DFT results

With HSE06, we obtain for oxygen vacancy (V_O) in the vicinity of the GeO2/Ge(001) interface (site in the amorphous GeO2 film, 2.7 Å off interface 1, CN = 2 (Ge)) (remark: one site in one model; shallow levels aren't counted) a stable charge q for E_V ≤ E_F ≤ E_C of Ge of 0.00 e.